| Crystal | Symmetry | Functional | Result |
|---|---|---|---|
| GeAs$_3$Se$_6$ | R3 | r²SCAN | plasma frequency anisotropy ω$_p$,mid/ω$_p$,max along the principal axes 1; solar absorptance of a flat surface 66 %; Q$_{LSP}$ (−ε′/ε″) at 1064 nm 0.00; 1064 nm reflectivity 29 %; reflectance contrast between polarisations at 1064 nm 8 points |
| Ag$_2$CdSnTe$_3$S | Cm | HSE | HSE06 BTE lattice thermal conductivity κ$_L$ in the best-conducting direction at 300 K 1.34 W/mK; κ$_L$ enhancement of the isotopically pure crystal over natural abundance at 300 K in HSE06 0.52 % |
| double perovskite Sr$_2$MgWO$_6$ | I4/m | HSE | low-frequency dielectric constant 22.7 |
| Ba$_3$MoO$_6$ | P2$_1$/c | r²SCAN | atomic volume 16.9 Å3/atom |